We ran transition-state theory on rev-vdW-DF2//r²SCAN+rVV10 on the reaction Ru(tmm)(CO)3 → C7H5O3Ru* + H* (by C-H scission; Ru(tmm)(CO)3 = tricarbonyl(trimethylenemethane)ruthenium) at a full inhibitor layer of aniline (bound by aniline → C6H6N* + ½ H2; 2.0 per nm²), less one molecule per cell, on clean cobalt (0001) surface (1.47 nm² cell, gas at 10 Pa) (remark: not checked against measurements; from a constrained structure, not a true saddle; other bonds change too; the inhibitors move aside, over an unknown barrier; the top may be a constrained point on the way into the layer; with estimated vibrations) and found that its log10(k/s⁻¹) from the adsorbed state at 250 °C is 4.2. When the reaction SiO* → O* + Si* on Mo(321) is calculated with rev-vdW-DF2 (remark: this method missed its lab check; the barrier may be too low, as DFT didn't follow the whole path), the activation energy (E_a) relative to the adsorbed reactant state is 0.41 eV and the energy of the activated complex relative to the reactant in the gas phase is -4.07 eV. When the reaction H(surface) + HBr(g) → Br(surface) + H2(g) on H-terminated Si(110) surface, one H atop each top Si atom, after Br substitution of 9.6 H nm⁻² (1.25 nm² cell) is calculated with HSE06//r²SCAN+rVV10 (remark: r2SCAN+rVV10 missed its lab check on metals; a rebuilt layer, which a real surface needn't reach), the mean energy change of the reaction on going from zero to this coverage is -0.36 eV and the mean energy of reaction for raising the coverage from 7.2 per nm² to this value is -0.01 eV. When HfI4 adsorbed on a full inhibitor layer of aniline (bound by aniline → C6H6N* + ½ H2; 1.9 per nm²) on clean ruthenium (0001) surface (1.57 nm² cell) is calculated with transition-state theory on optB88-vdW//r²SCAN+rVV10 (remark: not checked against measurements; with estimated vibrations), the Arrhenius activation energy of molecular desorption at 250 °C is 1.73 eV, the log10 of the rate coefficient for molecular desorption in s⁻¹ at 150 °C is -2.1, the log10 of the rate coefficient for molecular desorption in s⁻¹ at 250 °C is 1.8 and the log10 of the rate coefficient for molecular desorption in s⁻¹ at 350 °C is 4.5.